Calculated properties

When orthorhombic Ca2 Cu2 Sr1 (space group Cmc2₁) is calculated with r2SCAN meta-GGA, the G is 13 GPa and the Young's modulus (Y) is 33 GPa. When orthorhombic Cd1 Cs1 Tb1 Te3 (space group Cmcm) is calculated with r2SCAN+rVV10, the G is 15 GPa and the Young's modulus (Y) is 36 GPa. We ran r2SCAN meta-GGA on orthorhombic O4 Se1 Si1 Tb2 (space group Pbcm) and found that its G is 68 GPa and its Young's modulus (Y) is 171 GPa. When orthorhombic Hf1 Pb1 S3 (space group Pnma) is calculated with r2SCAN+rVV10, the G is 25 GPa and the Young's modulus (Y) is 61 GPa.